Calculated properties

According to DFT-r2SCAN, 3C-SiC (F-43m) with Pb on 6.25% of the C sites (3.0×10²¹ cm⁻³) (periodic array of neutral dopants, at the undoped r2SCAN lattice, no spin-orbit coupling) (remark: not checked against measurements; the doped cell is a semimetal; the valence band edge is ill-defined) has a computed centroid of the lowest in-gap impurity band above the VBM of 0.58 eV, a computed bottom of the lowest dopant-induced band in the gap, with respect to the VBM of 0.36 eV, a computed top of the lowest impurity band in the gap above the valence band edge of 1.11 eV, a filling fraction of the lowest-lying in-gap impurity band of 100 %, a lead share of the lowest impurity-derived band in the band gap of 33 % and a fraction on the neighbours of Pb of the lowest impurity band in the gap of 23 %.